Compound & Space group & Functional & Heat of formation [eV per atom] \\
\hline
InGa2BAs4 & R3m & DFT (PBEsol) & -0.01 \\